Calculated properties

Task: estimate the result of a mean-field microkinetic model on RPBE//rev-vdW-DF2 (worse than guessing on published processes) for thermal ALD of TiSi2 on Si/Ti-terminated C54-TiSi2(131) (axes a < b < c) from Ti(CH3)2Cp2, then SiH2I2 (doses: 10 Pa for 2 s then 100 Pa for 10 s, with 5 s purges) (remark: this model missed its lab check; the model has no sink for the precursor's carbon, so any that stays limits growth; saturation is unsure, as dense layers rebuild the surface; no growth of TiSi2, with solid SiC favoured; that may be false, as this functional puts deposition too far uphill).
Answer: net growth per cycle of silicon at a deposition temperature of 100 °C 0.00 atoms/nm², net growth per cycle of titanium at a deposition temperature of 100 °C 0.00 atoms/nm², net growth per cycle of silicon at a deposition temperature of 200 °C 0.00 atoms/nm², net growth per cycle of titanium at a deposition temperature of 200 °C 0.00 atoms/nm², net growth per cycle of silicon at a deposition temperature of 300 °C 0.00 atoms/nm² and net growth per cycle of titanium at a deposition temperature of 300 °C 0.00 atoms/nm²

Q: What does a mean-field microkinetic model on rev-vdW-DF2 (worse than guessing on published processes) give for thermal ALD of Ti5Si3 on Si/Ti-terminated Ti5Si3(0001) from Ti(N(CH3)2)2Cl2, then Si2Cl6, then H2 (doses: 10 Pa for 2 s then 100 Pa for 10 s then 100 Pa for 10 s, with 5 s purges) (remark: this model missed its lab check; growth from the precursor alone may be false; the model has no sink for the precursor's carbon, so any that stays limits growth; some by-products' volatility is assumed; etching, with solid TiC favoured; that may be false, as this functional puts deposition too far uphill)?
A: The net growth per cycle of silicon at a deposition temperature of 300 °C is -0.28 atoms/nm² and the net growth per cycle of titanium at a deposition temperature of 300 °C is -0.47 atoms/nm².